Calculated properties

r²SCAN run on ordered Ta₂.₅Nb₀.₅In [I4/mmm, #139] finished: S-wave velocity of the polycrystalline material = 2.410 km s⁻¹, elastic-constant Debye temperature TD = 301.5 K
HSE06+D3(BJ) run on TaNb₂WS₈ [P-6m2, #187], point defect P_S (site 3 of 4), 1 in 32 (remark: doubtful: the cells may differ in a second way, such as a distortion that only some of them made, so their differences needn't come from the stated change) finished: substitution energy E_sub = 2.2 eV
EV93 run on Sc₄O [Cmce, #64] finished: N(E) within ~0.2 eV of EF = 1.592 states/eV per atom
r²SCAN run on Sr2ZnAl3 [Cm], (010) surface, 11.7 Å film finished: E_surf = 0.9 J m⁻²
LDA run on Zr₂Ge [I4/mcm, #140] finished: calculated bandgap = 0.0 eV
HSE12s run on Ba₂PtCuZn₆(11-20) [R-3m, #166], 9.9 Å film finished: E_vac − EF = 3.3 eV
PBEsol run on BaBe2N2 [I4/mcm], (101) surface, 9.3 Å film finished: E_surf = 1.1 J m⁻²
HSE06 run on Ti₄C₃Bi [P6₃/mmc, #194], point defect Hf_Ti (6-fold site), 3.12% Hf finished: N(E) within ~0.4 eV of EF = 0.378 states/eV per atom